DFT results

formula, symmetry, case, functional, remark, result, experiment
tetragonal zircon bismuth vanadium tetraoxide, -, "yttrium on the bismuth site (Y_Bi), 1/6 substitution", DFT-HSE06, doubtful: it includes the strain energy of another functional's geometry, substitutional energy -7.05 eV, -
B2 MnRh, -, -, DFT-r2SCAN, -, DOS near EF (about ±0.4 eV) 0.715 states/eV per atom; electron spin polarization in an energy window around EF 70.73 %; largest atomic spin magnetic moment 3.572 μ_B, "MnRh (tetragonal CuAu (L1_0) type, P4/mmm): ordered moment = 2.3 μB (for Mn, 77 K, neutron diffraction)"
Hf3Pt2Se10, C2/m, -, rev-vdW-DF2, -, V/N 24.0 Å³/atom, -
TiIrCoAl, P4mm, -, SOGGA, -, DOS near EF (about ±0.4 eV) 0.787 states/eV per atom, -